Computed values

| Crystal | Case | Method | Remark | 8th-to-top-layer segregation energy (negative if favourable) [eV] | Segregation energy from the eighth atomic layer to the second atomic layer (a fourfold site next to two anions) (negative if favourable) [eV] | Segregation energy from the eighth atomic layer to the second atomic layer (a threefold site next to one anion) (negative if favourable) [eV] | ΔE_seg from layer 8 to layer 4 (negative values favour segregation) [eV] | Energy of segregation from the 8th to the 6th atomic layer (negative when favoured) [eV] |
|---|---|---|---|---|---|---|---|---|
| clean GaAs(001)-c(4×4)β, strained by −3.0% in its plane | neutral P atom on As's site, surface supercell of 1.20 nm² | HSE06-D3(BJ)//r2SCAN+rVV10 | r2SCAN+rVV10 missed its lab check | 0.43 | 0.09 | 0.27 | -0.10 | 0.01 |